Si$_3$GeN$_4$O$_2$ (P1, #1) | BLYP (remark: doubtful: it includes the strain energy of another functional's geometry) | mixing energy relative to Si$_2$N$_2$O and Ge$_2$N$_2$O in the Cmc21 structure: 4.271 meV/atom